First-principles data

[DFT-HSE06] C6O2F4 (P21/c): calculated min. direct gap = 2.77 eV
[DFT-HSE06] tetragonal DyAgSe2 (I4_1md, #109) (remark: 4f levels left out): calculated min. direct gap = 2.47 eV